Calculated properties

Crystal & System & Functional & Result \\
\hline
baddeleyite (ZrO$_2$) & (V$_{\mathrm{O}}$ + V$_{\mathrm{O}}$) complex, charge -1, spin 1/2, on the O site with 4 Zr at a mean 2.21 Å and the O site with 4 Zr at a mean 2.21 Å, about Ci symmetry, nucleus: O with 3 Zr at 2.06 to 2.12 Å, 2.06 Å from the atom with the most spin, mean of 2 alike & DFT-HSE06 & isotropic ¹⁷O hyperfine coupling a 2.07 MHz; axial ¹⁷O hyperfine coupling b (A∥ = a + 2b) -1.42 MHz; net spin on the atom (in its Voronoi cell) 0.014 electrons; net p spin on the atom (in its PAW sphere) -0.003 electrons \\
theta-Al$_2$O$_3$ & (V$_{\mathrm{Al}}$ + V$_{\mathrm{O}}$) complex, charge -2, spin 1/2, on the Al site with 4 O at a mean 1.77 Å and the O site with 3 Al at a mean 1.83 Å, about Cs symmetry, nucleus: O with 3 Al at 1.75 to 1.85 Å, 1.85 Å from the atom with the most spin, mean of 2 alike & DD-PBE0 on HSE06 geometries & isotropic ¹⁷O hyperfine coupling a -35.8 MHz; axial ¹⁷O hyperfine coupling b (A∥ = a + 2b) -3.29 MHz; quadrupole coupling eQVzz/h of ¹⁷O 4.09 MHz; net spin on the atom (in its Voronoi cell) 0.033 electrons \\